Simulation summary

Sb3NF6 (space group Pbcm); r2SCAN+rVV10; total magnetic moment per atom: 0.00 Bohr magnetons per atom